Computed values

[PBEsol] scotlandite (lead(II) sulfite), +2% axial strain along [001] at fixed cross-section: mean distance to the nearest neighbour = 1.749 Å, shortest distance from S to its first shell of neighbours = 1.538 Å, longest distance from S to its first shell of neighbours = 1.546 Å
[PBE] LaScAl₂O₆ (lanthanum scandium aluminum oxide) (P4/mmm), at the lattice parameters of LaYAl₂O₆: mean distance to the nearest neighbour = 2.018 Å, mean distance from the Sc site to its 12 nearest neighbours = 2.621 Å
[PBE] intermetallic ZnAl (R-3m), at the lattice parameters of CdAl: mean distance to the nearest neighbour = 2.943 Å, mean distance from the Zn site to its 12 nearest neighbours = 3.060 Å
[r2SCAN] AuNi3Sn4 (Pmma), on the lattice of AuCu3Sn4: mean distance to the nearest neighbour = 2.632 Å, mean distance from the Ni site to its 8 nearest neighbours = 2.661 Å
[PBEsol] intermetallic Ag₃Hg (Pm-3m), at the lattice parameters of Ti₃Hg: mean distance to the nearest neighbour = 2.883 Å, mean distance from the Ag site to its 12 nearest neighbours = 2.883 Å
[r2SCAN] breithauptite (nickel monoantimonide), (0001)-plane biaxial strain: +2%, cell clamped out of plane: mean distance to the nearest neighbour = 2.604 Å, shortest distance from Ni to its first shell of neighbours = 2.565 Å, longest distance from Ni to its first shell of neighbours = 2.644 Å
[PBE] C₂SiW (P6₃mc), (0001)-plane biaxial strain: +3%, cell clamped out of plane: mean distance to the nearest neighbour = 1.983 Å, shortest distance from W to its first shell of neighbours = 2.068 Å, longest distance from W to its first shell of neighbours = 2.141 Å
[PBE] intermetallic FeCoNi₂ (Pmm2), +1% axial strain along [001] at fixed cross-section: mean distance to the nearest neighbour = 2.490 Å, shortest distance from Ni to its first shell of neighbours = 2.477 Å, longest distance from Ni to its first shell of neighbours = 2.620 Å
[PBEsol] spinel CoNi₂S₄, (001)-plane biaxial strain: +2.4%, cell clamped out of plane: mean distance to the nearest neighbour = 2.176 Å, shortest distance from Co to its first shell of neighbours = 2.138 Å, longest distance from Co to its first shell of neighbours = 2.138 Å
[rev-vdW-DF2] CdZnO₂ (cadmium zinc oxide) (P4/nmm), at the lattice parameters of SnZnO₂: mean distance to the nearest neighbour = 2.083 Å, mean distance from the Cd site to its 4 nearest neighbours = 2.171 Å
[PBE] V₂WCrN₂ (vanadium tungsten chromium nitride) (P4mm), at the lattice parameters of Nb₂WCrN₂ (remark: doubtful): mean distance to the nearest neighbour = 2.074 Å, mean distance from the V site to its 5 nearest neighbours = 2.176 Å
[PBEsol] antiperovskite CSc₃Sn, at the lattice parameters of Sc₃AlC: mean distance to the nearest neighbour = 2.421 Å, mean distance from the Sn site to its 12 nearest neighbours = 3.162 Å
[PBEsol] HfZrO4 (P-4m2), -3% biaxial strain in the (001) plane, other dimensions held: mean distance to the nearest neighbour = 2.042 Å, shortest distance from Hf to its first shell of neighbours = 2.036 Å, longest distance from Hf to its first shell of neighbours = 2.036 Å
[PBE] CrNbTe4, sheet: mean distance to the nearest neighbour = 2.729 Å, height between the outermost atoms = 3.584 Å, lattice constant a = 3.691 Å, lattice constant b = 6.330 Å, mean distance from the Te site to its 3 nearest neighbours = 2.759 Å
[PBEsol] zinc-blende ZnS, +2.4% [001]/[110] shear strain: mean distance to the nearest neighbour = 2.313 Å, shortest distance from Zn to its first shell of neighbours = 2.313 Å, longest distance from Zn to its first shell of neighbours = 2.327 Å
[PBEsol] Sr₂MnVO₆ (strontium manganese vanadium oxide) (Pmm2), at the lattice parameters of Ba₂MnVO₆: mean distance to the nearest neighbour = 2.040 Å, mean distance from the Sr site to its 12 nearest neighbours = 2.778 Å
[PBE+D3(BJ)] HfS₂Se₂Sn (P3m1), (0001)-plane biaxial strain: +3%, cell clamped out of plane: mean distance to the nearest neighbour = 2.640 Å, shortest distance from S to its first shell of neighbours = 2.571 Å, longest distance from S to its first shell of neighbours = 2.633 Å
[r2SCAN] intermetallic Au₅Cu₃Sn₈ (C2/m), (001)-plane biaxial strain: +1.5%, cell clamped out of plane: mean distance to the nearest neighbour = 2.722 Å, shortest distance from Cu to its first shell of neighbours = 2.637 Å, longest distance from Cu to its first shell of neighbours = 2.823 Å
[PBEsol] ε-iron monosilicide, -4.5% axial strain along [111] at fixed cross-section: mean distance to the nearest neighbour = 2.232 Å, shortest distance from Fe to its first shell of neighbours = 2.187 Å, longest distance from Fe to its first shell of neighbours = 2.711 Å
[PBEsol] cubic titanium monocarbide, (001)-plane biaxial strain: +1.5%, cell clamped out of plane: mean distance to the nearest neighbour = 2.147 Å, shortest distance from C to its first shell of neighbours = 2.147 Å, longest distance from C to its first shell of neighbours = 2.179 Å
[r2SCAN] SnReS4, sheet: mean distance to the nearest neighbour = 2.431 Å, height between the outermost atoms = 3.126 Å, lattice constant a = 3.304 Å, lattice constant b = 6.202 Å, mean distance from the Sn site to its 6 nearest neighbours = 2.614 Å
[PBEsol] Ta₂NbC₃ (tantalum niobium carbide) (Immm), at the lattice parameters of Ta₂VC₃: mean distance to the nearest neighbour = 2.170 Å, mean distance from the Nb site to its 6 nearest neighbours = 2.185 Å
[PBE+D3(BJ)] germanium(IV) selenide (GeSe₂) (P4₂/nmc), at the lattice parameters of GeS₂: mean distance to the nearest neighbour = 2.350 Å, mean distance from the Se site to its 2 nearest neighbours = 2.350 Å
[PBE] Ga₄N₃Sb (P-43m), at the lattice parameters of Ga₄AsN₃: mean distance to the nearest neighbour = 2.073 Å, mean distance from the Sb site to its 4 nearest neighbours = 2.390 Å
[PBE] MnZnO₂ (manganese zinc oxide) (Pmc2₁), (001)-plane biaxial strain: -3%, cell clamped out of plane: mean distance to the nearest neighbour = 1.982 Å, shortest distance from O to its first shell of neighbours = 1.967 Å, longest distance from O to its first shell of neighbours = 2.025 Å
[PBE] manganese diiodide (MnI₂), 2D form, at the lattice parameters of CrI₂: mean distance to the nearest neighbour = 2.855 Å, height between the outermost atoms = 3.265 Å, mean distance from the Mn site to its 4 nearest neighbours = 2.855 Å
[PBEsol] intermetallic Ta₃Nb₃Ga₂ (Pmm2), -3% axial strain along [100] at fixed cross-section: mean distance to the nearest neighbour = 2.568 Å, shortest distance from Nb to its first shell of neighbours = 2.435 Å, longest distance from Nb to its first shell of neighbours = 3.162 Å
[rVV10] alpha-SnSe (Pnma), +3.6% shear strain between [001] and [100]: mean distance to the nearest neighbour = 2.812 Å, shortest distance from Sn to its first shell of neighbours = 2.808 Å, longest distance from Sn to its first shell of neighbours = 2.857 Å
[PBEsol] BaCoPtAs₂ (barium cobalt platinum arsenide) (I-4m2), at the lattice parameters of BaCoNiAs₂: mean distance to the nearest neighbour = 2.580 Å, mean distance from the Pt site to its 4 nearest neighbours = 2.405 Å
[PBEsol] Ba₃Mo₂O₇ (barium molybdenum oxide) (I4/mmm), (110)-plane biaxial strain: -3%, cell clamped out of plane: mean distance to the nearest neighbour = 2.132 Å, shortest distance from Mo to its first shell of neighbours = 1.949 Å, longest distance from Mo to its first shell of neighbours = 2.002 Å
[PBE] AsO₁₀PSb₂ (C2), -2.25% axial strain along [001] at fixed cross-section: mean distance to the nearest neighbour = 1.717 Å, shortest distance from P to its first shell of neighbours = 1.552 Å, longest distance from P to its first shell of neighbours = 1.558 Å
[PBE] CrMnO₄ (chromium manganese oxide) (Cmmm), +2.4% axial strain along [001] at fixed cross-section: mean distance to the nearest neighbour = 1.919 Å, shortest distance from O to its first shell of neighbours = 1.919 Å, longest distance from O to its first shell of neighbours = 1.924 Å